Calculated properties

crystal  symmetry  theory  result
ZrNbW14  Cmmm  r²SCAN  unscreened plasma energy of free electrons 6.39 eV; least unscreened plasma energy over polarisations 6.26 eV; lowest plasmon 15.53 eV; plasmonic quality −ε1/ε2 at 633 nm 0.09; sunlight absorbed by an opaque piece 37 %; daylight through a 10 nm film 19 %
Zr5Cr  C2/m  r²SCAN  field gradient Vzz (Cr) 0.68 ×10²¹ V/m²; field gradient's asymmetry (Cr) 0.58; quadrupole coupling size (Cr) 2.48 MHz; highest NQR line (Cr) 1.31 MHz
Mg2NiAu  P4/mmm  r²SCAN  colour CIELAB (L*) 85; colour CIELAB (a*) 2; colour CIELAB (b*) -3; colour CIELAB (C*) 4
AgAlO2  R3m  r²SCAN  hole mass (in the ab plane) 2.6 m_e; hole mass (along c) 0.88 m_e
KPuCl6  C2/m  r²SCAN+rVV10  net magnetic moment 0.00 μB/atom
BaPdF4  Fddd  r²SCAN shifted to the HSE06 gap  refractive index at long wavelengths 1.61; electronic permittivity 2.60; refractive index at 589 nm 1.64; birefringence at long wavelengths 0.104; birefringence at 589 nm 0.108; Abbe number 31
Cs2AgYCl6  Fm-3m  r²SCAN+rVV10  volume 30.0 Å³/atom
LaBS3  P21/m  r²SCAN  quadrupole coupling size (B) 2.41 MHz; highest NQR line (B) 1.20 MHz
Y6ScIn5  Immm  r²SCAN  nearest neighbours (Y–In) 3.16 Å; nearest neighbours (Y–Sc) 3.33 Å
Ni2IrZnB  P4/mmm  r²SCAN  electrons per atom (filled shells, B 2p) 2.8; band centre from the Fermi level (filled shells, B 2p) -5.14 eV
MgTi2Ni2  P4/mbm  r²SCAN  unscreened plasma energy of free electrons 3.09 eV; least unscreened plasma energy over polarisations 2.51 eV; lowest plasmon 14.59 eV; sunlight absorbed by an opaque piece 42 %; daylight through a 10 nm film 19 %; width of hyperbolic range 0.00 eV
NaBi2NbO6  P21/c  r²SCAN  mean Bader basin volume (Na) 8.0 Å³; mean Bader basin volume (Bi) 18.0 Å³; mean Bader basin volume (Nb) 8.9 Å³; mean Bader basin volume (O) 14.1 Å³